{"formula": "Ti3LiN4", "sg": "Cmmm", "xc": "r²SCAN", "calculated density [g/cm³]": 4.63, "signed distance to the hull of all other phases (positive above) [meV per atom]": 17, "cohesive energy Ec [eV per atom]": 6.07, "N(EF) [per eV per atom]": 0.18}
{"formula": "NiMgGe2O6", "sg": "R3", "xc": "r2SCAN+U, with HSE06's ε∞", "static dielectric constant": 10.1}
{"formula": "CdHg2S3", "sg": "Cc", "xc": "MPB, on r2SCAN+rVV10 with the gap of HSE06", "minimum wavelength for anomalous GVD in a waveguide [nm]": 1778}
{"formula": "AlB2-type ScB2", "sg": "P6/mmm", "xc": "r²SCAN", "formation energy [eV per atom]": -0.90, "measured": "formation enthalpy -63.3 kcal/mol (298 K)"}
{"formula": "ZnCa2Se2S", "sg": "Cmc2_1", "xc": "HSE06", "atomic volume [Å3/atom]": 24.6}
{"formula": "SnHgAg2TeSe3", "sg": "Cm", "xc": "r2SCAN+rVV10", "atomic volume [Å3/atom]": 28.9}
{"formula": "InSiTe3", "sg": "R-3", "xc": "HSE06+D3", "atomic volume [Å3/atom]": 28.9}
{"formula": "Ni4NaH8", "sg": "I-4m2", "xc": "r²SCAN", "formation energy [eV per atom]": 0.02}
{"formula": "Mo4Gd2O15", "sg": "P-1", "xc": "r²SCAN", "bulk modulus B0 [GPa]": 63}
{"formula": "HgErCsSe3", "sg": "Cmcm", "xc": "HSEsol", "calculated density [g/cm³]": 6.76, "signed distance to the hull of all other phases (positive above) [meV per atom]": -13}
{"formula": "Cu3AsSe4", "sg": "I-42m", "xc": "phonons alone in r2SCAN, at 300 K", "electron mean free path λ at 300 K (r2SCAN) [nm]": 7.9}
{"formula": "ZnLu2S4", "sg": "Pnma", "xc": "HSE06", "formation energy [eV per atom]": -1.87}
{"formula": "Au2Mg3Sc", "sg": "Pmc2_1", "xc": "r²SCAN", "atomic volume [Å3/atom]": 19.7}
{"formula": "ScCuBa2O4", "sg": "P4/mmm", "xc": "PBEsol, with HSE06's band energies", "weighted electron mobility [cm2/V·s]": 38, "electron mobility along the c axis of a tetragonal, trigonal or hexagonal crystal [cm2/V·s]": 10}
{"formula": "tetragonal TlSe(110)", "sg": "I4/mcm", "xc": "r²SCAN", "remark": "may be polar", "surface formation energy [J/m^2]": 0.46}
{"formula": "Mg2Si", "sg": "Fm-3m", "xc": "r²SCAN", "TDDFT absorption depth at 30.4 nm [nm]": 862.9, "TDDFT absorption depth at 58.4 nm [nm]": 146.2, "TD-DFT reflectivity R at λ = 30.4 nm [%]": 0.02, "TD-DFT reflectivity R at λ = 58.4 nm [%]": 1.3}